Compound	System	Functional	Remark	Result
β-Si3N4(0001) with 6.0 NH2 and 6.0 NH per nm², then modified (NH2 replaced by Br: 0.7 per nm²)	recoil ejection of Br from the surface, kick along the outward normal to the Br atom, which has 1 Br-Si bond to the surface and lies 0.28 Å below the highest atom, 1.50 nm² cell at 0 K	PBEsol on r2SCAN geometries	not checked against measurements	frozen-atom removal energy (to take neutral Br far away with every atom frozen) 4.55 eV
H-capped Si₀.₅Ge₀.₅(100)-(2×1) surface (one H per dimer atom) to which 6.5 O per nm² have been added	recoil ejection of SiO from the surface, kick along the outward normal to the group SiO as a whole with ligands that it shared with its neighbours, which has 2 Si-Si, 1 Si-Ge and 1 O-Si bonds to the surface and whose Si lies 3.56 Å below the highest atom, 1.22 nm² cell at 0 K	PBEsol on r2SCAN geometries	not checked against measurements	frozen-atom removal energy (to take neutral SiO far away with every atom frozen) 7.57 eV
AlN(0001), with NH2 on three in four of the top Al atoms and NH3 on the rest, then modified (NH2 replaced by F: 1.0 per nm²)	recoil ejection of F from the surface, kick along the outward normal to the F atom, which has 1 F-Al bond to the surface and lies 0.80 Å below the highest atom, 1.00 nm² cell at 0 K	HSE06 on r2SCAN geometries	not checked against measurements	frozen-atom removal energy (to take neutral F far away with every atom frozen) 7.13 eV
initially bare Mo(110), then modified (added H: 28.6 per nm²)	recoil ejection of H from the surface, kick along the outward normal to the H atom, which has 1 H-Mo bond to the surface and is outermost, 0.84 nm² cell at 0 K	PBEsol on r2SCAN geometries	the same calculation in r2SCAN missed its lab check on differences between elements' cohesive energies	frozen-atom removal energy (to take neutral H far away with every atom frozen) 2.90 eV
silicon (100) (clean p(2×2) asymmetric-dimer starting surface, HBr uptake 0.8 nm⁻²)	recoil ejection of H from the surface, H bonded to 1 surface Si atom and 0.63 Å lower than the highest atom, initial velocity along the outward normal, 1.18 nm² supercell, T = 0 K	r2SCAN	this method missed its lab check on differences between elements' cohesive energies	frozen-atom removal energy (to take neutral H far away with every atom frozen) 3.48 eV
fluorinated monoclinic HfO₂(-111) surface with 18.3 F atoms per nm²	recoil ejection of F from the surface, kick 25° from the outward normal at a random open azimuth to the outermost F, which has 1 F-Hf bond to the surface, 1.31 nm² cell at 0 K	r2SCAN	not checked against measurements	frozen-atom removal energy (to take neutral F far away with every atom frozen) 7.15 eV
amorphous SiO₂ with a free OH surface concentration of 1.4 × 10¹⁴ cm⁻²	recoil ejection of Si(OH) from the surface, center-of-mass impulse on Si(OH) along the outward normal, with its Si atom 1.05 Å below the highest atom and 3 Si-O bonds to the substrate, cell area 1.45 nm², T = 0 K	r2SCAN+rVV10 on r2SCAN geometries	not checked against measurements; a learned potential made the glass	frozen-atom removal energy (to take neutral Si(OH) far away with every atom frozen) 15.24 eV
Br-modified Cu(110) (1.4 Br nm⁻² added to the bare surface)	recoil ejection of Br from the surface, 0.72 nm² slab at 0 K, outermost Br launched along the outward normal, 2 bonds to substrate Cu	r2SCAN+rVV10 on r2SCAN geometries	the same calculation in r2SCAN missed its lab check on differences between elements' cohesive energies	frozen-atom removal energy (to take neutral Br far away with every atom frozen) 3.60 eV
bare amorphous InGaZnO4	recoil ejection of Ga from the surface, kick along the outward normal to the Ga atom, which has 4 Ga-O bonds to the surface and lies 1.28 Å below the highest atom, 1.16 nm² cell at 0 K	RPBE on r2SCAN geometries	not checked against measurements; a learned potential made the glass	frozen-atom removal energy (to take neutral Ga far away with every atom frozen) 10.29 eV
pristine TiN(100) after an uptake of 22.4 O atoms nm⁻²	recoil ejection of O from the surface, 0.71 nm² slab at 0 K, outermost O launched along the outward normal, 2 bonds to substrate Ti	RPBE on r2SCAN geometries	not checked against measurements	frozen-atom removal energy (to take neutral O far away with every atom frozen) 8.25 eV
F-modified Ge(100) (4.7 F atoms/nm² added to the clean p(2×2) buckled-dimer surface)	recoil ejection of GeF from the surface, GeF recoiling as a unit along the outward normal, bound to the surface by 3 Ge–Ge bonds, its Ge initially 1.64 Å below the uppermost atom, 1.28 nm² supercell at 0 K	HSE06 on r2SCAN geometries	the same calculation in r2SCAN missed its lab check on differences between elements' cohesive energies	frozen-atom removal energy (to take neutral GeF far away with every atom frozen) 4.82 eV